Simulation summary

r2SCAN+rVV10 predicts that Ca4Sb2S [I4/mmm] has a ΔE(VB1–VB2) of 0.15 eV.
r2SCAN meta-GGA gives tetragonal BaIn$_{3}$Ge [I4mm] a lightness in the CIE L*a*b* color space of 83, an a* (CIELAB colour) of -1, a b* of 0.00 and a C* value in CIELAB color space of 2.
r2SCAN meta-GGA gives orthorhombic NiCu$_{2}$Al$_{3}$ [Cmmm] a lightness in the CIE L*a*b* color space of 83, an a* (CIELAB colour) of 0.00, a b* of 0.00 and a C* value in CIELAB color space of 0.00.
r2SCAN meta-GGA predicts that triclinic Sm$_{2}$As$_{4}$O$_{9}$ [P-1] (remark: 4f levels left out) has a band gap pressure coefficient of -11.5 meV/GPa, a calculated derivative of the band gap with respect to ln V of 0.35 eV, a calculated a$_{V}$ (lowest direct gap) of 2.20 eV and a hydrostatic bulk modulus of 30.7 GPa.
r2SCAN+rVV10 predicts that monoclinic Na$_{3}$TbAc$_{2}$S$_{6}$ [C2/m] has a cell volume per atom of 25.6 Å³ per atom.
r2SCAN+rVV10 predicts that triclinic C$_{19}$H$_{11}$N$_{3}$ [P-1] has an avg. Bader vol. (C) of 10.5 Å^3, an avg. Bader vol. (H) of 6.1 Å^3 and an avg. Bader vol. (N) of 22.1 Å^3.
r2SCAN meta-GGA gives YRuIn4 [Pmma] a lightness in the CIE L*a*b* color space of 79, an a* (CIELAB colour) of 0.00, a b* of 4 and a C* value in CIELAB color space of 4.
r2SCAN meta-GGA gives orthorhombic Y$_{2}$MgRh$_{2}$ [Immm] a lightness in the CIE L*a*b* color space of 74, an a* (CIELAB colour) of 3, a b* of 1 and a C* value in CIELAB color space of 3.
r2SCAN meta-GGA predicts that GdPd2Ge [Pnma] has a magnetic moment at the Gd site of 7.08 Bohr magnetons.
r2SCAN meta-GGA gives rhombohedral MgNi$_{6}$In$_{8}$ [R-3] a Mg-site V$_{zz}$ of 2.64 ×10²¹ V/m², a η$_{Q}$(Mg) of 0.00, an absolute value of the nuclear quadrupole coupling constant of magnesium of 12.7 MHz, a maximum magnesium nuclear quadrupole resonance (NQR) frequency of 3.82 MHz, a Ni-site V$_{zz}$ of 0.59 ×10²¹ V/m² and a η$_{Q}$(Ni) of 0.81.
r2SCAN+rVV10 predicts that trigonal HgAs$_{2}$ [P-3m1] has an electron mass m* in the basal (ab) plane of 0.17 m_e and an effective electron mass in the c direction of 0.30 m_e.
r2SCAN+rVV10 gives triclinic C$_{16}$H$_{13}$FO$_{2}$S [P-1] a S-site V$_{zz}$ of -19.5 ×10²¹ V/m², a η$_{Q}$(S) of 0.21, an absolute value of the nuclear quadrupole coupling constant of sulfur of 32.7 MHz, a maximum sulfur nuclear quadrupole resonance (NQR) frequency of 16.5 MHz, a F-site V$_{zz}$ of 27.4 ×10²¹ V/m² and a η$_{Q}$(F) of 0.15.